DFT results

| compound | case | functional | remark | result |
|---|---|---|---|---|
| gas-phase electron-impact dissociative ionization e + InH$_{3}$(C$_{2}$H$_{4}$) → InH$_{2}$(C$_{2}$H$_{4}$)⁺ + H + 2e | - | ωB97M-V//ωB97X-D3(BJ) | not checked against measurements | thermochemical threshold E$_{th}$(0 K) 9.11 eV |
| bare (0001) surface of α-Al$_{2}$O$_{3}$ | reaction Al* + NbF5(g) → [1 Nb in Al's place, with 2 F adsorbed]* + AlF3(g) at a top Al atom (originally bonded to 3 O), simulation cell with a 1.37 nm² cross-section parallel to the surface | ωB97M-V//r2SCAN+rVV10 | not checked against measurements | ΔE$_{conv}$ -1.82 eV |